DFT results

formula, space group, case, theory, remark, result
Ta2Mo2Co11Ni, Amm2, -1.5% biaxial strain in the (001) plane, DFT (PBEsol), doubtful, elastic strain energy 8.664 meV atom⁻¹
SSn5Te4, I4/mmm, uniaxial strain ∥ [001]: +1.5%, PET-OMAD-S (machine-learned potential), -, elastic strain energy 2.366 meV atom⁻¹; applied uniaxial stress (σ > 0 for tension) 1.660 GPa
Hf2SSeSi2, P4mm, "+1.5% uniaxial deformation along [001], cell otherwise fixed", MACE-MPA-0 (machine-learned potential), -, elastic strain energy 1.831 meV atom⁻¹; applied uniaxial stress (σ > 0 for tension) 2.106 GPa
TaAs, I41md, +1.6% biaxial strain in the (001) plane, DFT (PBE), -, elastic strain energy 8.055 meV atom⁻¹; avg. in-plane stress (+ = tension) 4.826 GPa
CoIn2Ni, P4/mmm, "(001)-plane biaxial strain: -2.4%, cell clamped out of plane", MACE-MPA-0 (machine-learned potential), -, elastic strain energy 15.94 meV atom⁻¹; avg. in-plane stress (+ = tension) -7.413 GPa
NbW2MoSi8, Cmmm, -3% biaxial strain in the (100) plane, PET-OMat-S (machine-learned potential), -, elastic strain energy 43.83 meV atom⁻¹; avg. in-plane stress (+ = tension) -18.14 GPa
FeLuNiO4, R3m, (0001) in-plane biaxial strain of +3.6%, PET-OMat-S (machine-learned potential), -, elastic strain energy 21.69 meV atom⁻¹; avg. in-plane stress (+ = tension) 7.346 GPa
AgAu2Sn, Pmm2, uniaxial strain ∥ [010]: +3.6%, DFT (PBEsol), "doubtful: the k-mesh, or the interpolation on it, may be too coarse", elastic strain energy 3.139 meV atom⁻¹; applied uniaxial stress (σ > 0 for tension) 0.943 GPa
Ca2GeN4Ti, I-4, (001) in-plane biaxial strain of -2%, DFT (PBE), -, elastic strain energy 3.388 meV atom⁻¹; avg. in-plane stress (+ = tension) -1.697 GPa
alpha-boron, -, (10-10) in-plane biaxial strain of -1.6%, PET-MAD-S 1.6 (machine-learned potential), -, elastic strain energy 5.785 meV atom⁻¹; avg. in-plane stress (+ = tension) -8.198 GPa
CSi3, P3m1, (0001) in-plane biaxial strain of -1%, Tersoff (force field), -, elastic strain energy 1.531 meV atom⁻¹; avg. in-plane stress (+ = tension) -1.708 GPa
PtPd5Ge2Si, Pm, -2% uniaxial strain along [100], PET-OMat-S (machine-learned potential), -, elastic strain energy 1.865 meV atom⁻¹; applied uniaxial stress (σ > 0 for tension) -1.980 GPa